- Bi3SbTeSe5, ultrathin sheet: HSE06 (remark: doubtful: it includes the strain energy of another functional's geometry) ΔE_mix vs. isostructural 2D Bi3SbTe6 and 2D Bi3SbSe6 20.05 meV atom⁻¹
- Bi3SbTe4Se2, ultrathin sheet: LDA ΔE_mix vs. isostructural 2D Bi3SbTe6 and 2D Bi3SbSe6 18.55 meV atom⁻¹